Computed values

According to PBEsol ΔSCF on r²SCAN+rVV10 geometries, a surface Zn atom (bonded to 3 O, and to P of the adsorbate; 1.6 Å below the adsorbate-free surface's top heavy atom) beside intact adsorbed PH3 on bare amorphous InGaZnO4 (coverage 0.86 per nm²) (remark: its lab check passed, but had no case like this; one small patch, and a learned potential made the glass) has a binding energy offset of the zinc 2p3/2 photoemission peak from the substrate's own peak of 0.60 eV.